First-principles data

OH-terminated a-HfO₂ (6.7 OH/nm² before exposure) after taking up 1.7 HCl/nm² (lateral cell area of 1.20 nm²) was studied in r2SCAN+rVV10 (remark: a rebuilt layer, which a real surface needn't reach; one patch of a glass that a learned potential made), where its shift of the vacuum level from the unmodified surface (against the potential deep in the slab) equals 0.78 eV.